[PBEsol ΔSCF on r²SCAN+rVV10 geometries] hydroxylated monoclinic HfO₂(-111) surface (2.3 terminal OH/nm², 2.3 bridging OH/nm²), surface O atom (bonded to Hf, and to Si of the adsorbate; accepting an H bond from O; level with the adsorbate-free surface's top heavy atom) beside the adsorbed product of the step O-H* + SiMe3Cl → O-SiMe3* + HCl, at a coverage of 0.76/nm² (remark: its lab check passed, but had no case like this; the product may have lower forms): oxygen 1s ionisation energy referred to the adsorbate-free surface's vacuum level after calibration against a single measured line = 535.29 eV, binding energy offset of the oxygen 1s photoemission peak from the substrate's own peak = -0.06 eV
[r²SCAN ΔSCF on r²SCAN+rVV10 geometries] Al₂O₃(0001) (α phase, hydroxylated, terminal OH: 5.1 nm⁻², bridging OH: 5.1 nm⁻²), surface O atom (bonded to H and 3 Al; 2.2 Å below the surface's top heavy atom; one of 7 alike): vacuum-referenced O 1s core-level binding energy calibrated against one experimental peak = 539.09 eV, binding energy offset of the oxygen 1s photoemission peak from the substrate's own peak = 2.57 eV, initial-state contribution to the O 1s core-level shift relative to the substrate peak = 1.92 eV, relaxation contribution to the O 1s chemical shift with respect to the substrate peak = 0.65 eV
[r²SCAN ΔSCF on r²SCAN+rVV10 geometries] (2×1)-reconstructed Si(100) surface with each dimer atom capped by one H, O atom (in C11H21O2; bonded to C, and to Si of the surface; accepting an H bond from O) of reacted 2,2,6,6-tetramethyl-3,5-heptanedione (enol) (turned into C11H21O2 (with H from the slab, on Si)), at a coverage of 0.42/nm² (remark: its lab check passed, but had no case like this; other products may be lower): oxygen 1s ionisation energy referred to the adsorbate-free surface's vacuum level after calibration against a single measured line = 536.35 eV
[r²SCAN ΔSCF on r²SCAN+rVV10 geometries] hydroxylated α-cristobalite SiO₂(101) (single silanols, 4.9 OH/nm²), O atom (in a molecule with no bond to the surface; bonded to C; accepting 2 H bonds from O) of intact adsorbed 2,2,6,6-tetramethyl-3,5-heptanedione (enol), at a coverage of 0.61/nm² (remark: its lab check passed, but had no case like this): oxygen 1s ionisation energy referred to the adsorbate-free surface's vacuum level after calibration against a single measured line = 537.77 eV, binding energy offset of the oxygen 1s photoemission peak from the substrate's own peak = -0.21 eV, initial-state contribution to the O 1s core-level shift relative to the substrate peak = 0.44 eV, relaxation contribution to the O 1s chemical shift with respect to the substrate peak = -0.65 eV
[PBEsol ΔSCF on r²SCAN+rVV10 geometries] Ru(0001)-(2×2) with 0.25 ML of O in hcp sites, surface O atom (bonded to 3 Ru, and to Ta of the adsorbate; 0.1 Å above the adsorbate-free surface's top heavy atom) beside intact adsorbed TaCl5, at a coverage of 0.99/nm² (remark: its lab check passed, but had no case like this): O 1s core-level binding energy (CLBE, Fermi-level reference, aligned to one measured peak) = 531.30 eV
[r²SCAN ΔSCF on r²SCAN+rVV10 geometries] bare amorphous InGaZnO₄ substrate, surface O atom (bonded to Ga and 3 In; 2.9 Å below the adsorbate-free surface's top heavy atom) beside reacted HF (split into F (on In and Zn) and H (on O)), at a coverage of 0.86/nm² (remark: its lab check passed, but had no case like this; one small patch, and a learned potential made the glass; other products may be lower): oxygen 1s ionisation energy referred to the adsorbate-free surface's vacuum level after calibration against a single measured line = 536.44 eV, binding energy offset of the oxygen 1s photoemission peak from the substrate's own peak = 0.40 eV, initial-state contribution to the O 1s core-level shift relative to the substrate peak = 0.50 eV, relaxation contribution to the O 1s chemical shift with respect to the substrate peak = -0.10 eV